Simulation summary

orthorhombic Pd4GeSb(001) (Pnma), sites: 1 by RPA, on RPBE's structures → adsorption energy of H in the RPA -0.31 eV, adsorption energy of S in the RPA -1.26 eV, adsorption energy of H less that of S in the RPA 0.94 eV
NaCl-type dysprosium monosulfide by r2SCAN meta-GGA (remark: 4f moments left out) → magnetic moment 0.00 μB/atom
triclinic HfCa4N4 (P-1) by HSE06 hybrid DFT → magnetic moment 0.00 μB/atom
tetragonal Ta2BaK2O7 (I4/mmm) by HSE06 hybrid DFT → theoretical band gap 3.58 eV